Computed values

Formula; Symmetry; Case; Functional; Remark; Result
Hf₂Nb₃MoN₆; Amm2; -1% isotropic strain within the (001) plane; DFT (PBEsol); -; "near-Fermi-level density of states (DOS, window half-width ≈ 0.4 eV) 0.358 states/eV per atom; strain energy E_s 4.456 meV atom⁻¹; average in-plane stress (tensile positive) -6.613 GPa"
U₂Ni₂In; P4/mbm; +2.4% isotropic strain within the (001) plane; r2SCAN meta-GGA; -; calculated energy band gap 0.0 eV
CsZnCoH₆; P312; at 3 gigapascals; HSE06 hybrid DFT; -; "lattice constant a 4.414 Å; lattice parameter c 6.147 Å; mass density 4.214 g cm⁻³; mean distance to the closest neighbouring atom 1.693 Å; mean Zn-site bond distance (CN = 6) 1.839 Å"
RuAlO₃; R3̄; -; DFT (PBEsol); -; formation energy -1.8 eV/atom
VPt₂S₄Te₂; C2/m; -; rev-vdW-DF2; -; calculated energy band gap 0.0 eV
ordered In₀.₆₂₅Ga₀.₃₇₅As; Pmm2; -; DFT (PBEsol); -; formation energy -0.2 eV/atom
Ta₂Ni₃PdAu₂; Ibam; Ibam configuration, 25% heteroatomic pairs; DFT (PBEsol); -; mean atomic volume 14 Å³/atom
Zr₄N₃; R3m; +1.6% isotropic strain within the (0001) plane; DFT-LDA; doubtful: the average over energy may be far from the value at the Fermi level itself, and can even change the other way; near-Fermi-level density of states (DOS, window half-width ≈ 0.2 eV) 0.669 states/eV per atom
Pb₂Cd₄Se₃Te₃; Cm; -; B3PW91; -; calculated energy band gap 1.8 eV
SrSiVSbO₈; P3; -; mBEEF; -; electron band mass 0.89 m_0
FeCoC; P2/m; up-down-up-down spin configuration; r2SCAN meta-GGA; doubtful; total energy with respect to the ferromagnetically initialised state 84.78 meV per Fe atom
Rb₂HgRuF₆; Fm3̄m; -; DFT (PBEsol); -; formation energy -2.0 eV/atom